First-principles data

Within r2SCAN+rVV10, Li incorporated on the Si sublattice (LiSi) in orthorhombic SiSe2 (1 in 12) is found to have a net spin moment of the cell of 3 μB and a largest spin moment on one atom of 0.309 μB. Co incorporated on the Be sublattice (CoBe) in wurtzite-derived BeSiN2 (1 in 8) was studied in LDA, where its net spin moment of the cell equals 3 μB and its largest spin moment on one atom equals 2.165 μB. Within r2SCAN+D3(BJ)-ATM, As incorporated on the S sublattice (AsS) in Rb2TaSCl5 (space group I4mm) (1 in 4) is found to have a net spin moment of the cell of 1 μB and a largest spin moment on one atom of 0.397 μB. A neutral In-site vacancy (VIn) in Sc2InN3 (space group Pmmm) (24-atom cell) was studied in SOGGA11 (remark: doubtful: the moment doesn't fit the electron count, so bands are partly filled on this k-mesh), where its net spin moment of the cell equals 2.625 μB and its largest spin moment on one atom equals 0.342 μB.